Computed values

* Ho2SbO2 (I4/mmm): DFT (r2SCAN) interband ε_2 at 3 eV 0.83, interband ε_2 at 5 eV 10
* ordered Hf₀.₅Zr₀.₅Cu₃ (R3̄, rhombohedral): DFT (r2SCAN) interband ε_2 at 0.5 eV 32, interband ε_2 at 0.75 eV 18, interband ε_2 at 1 eV 23, interband ε_2 at 1.25 eV 23, interband ε_2 at 1.5 eV 22, interband ε_2 at 2 eV 21